Simulation summary

one-shot HSE06 on r²SCAN+rVV10 orbitals and geometries gives a free-standing (110) film of 6 cation layers cut from tetragonal (P42/nmc) Hf0.5Zr0.5O2 (indexed on a 3.6 × 3.6 × 5.2 Å cell, Hf and Zr in alternate planes, with 1 NH3 taken up on each face per 26 Å² cell) (remark: not checked against measurements; it may have no barrier to the lower form; sensitive to the arrangement of H; only metastable; the k-mesh can miss a band edge) a VBM depth below the mean vacuum level of the two faces of 7.01 eV, an electron affinity referenced to the mean vacuum level of the two surfaces of 1.63 eV and a computed E_gap (counting any surface states) of 5.4 eV.
one-shot HSE06 on r²SCAN+rVV10 orbitals and geometries predicts that an M-phase (P21/c) HfO2 (011) film with 5 layers of metal ions and vacuum on both sides (bare) (remark: this method missed its lab check; the k-mesh can miss a band edge) has an ionization energy from the bulk VBM at the surface with the higher vacuum level of 7.75 eV and an ionisation energy from the bulk band edge (face with the lower vacuum level) of 7.16 eV.
HSE06 on r²SCAN+rVV10 geometries gives an M-phase (P21/c) ZrO2 (-101) film with 8 layers of metal ions and vacuum on both sides (at -3% biaxial strain, bare) (remark: this method missed its lab check; the k-mesh can miss a band edge) an IE from the bulk valence band edge (two-face mean) of 7.51 eV.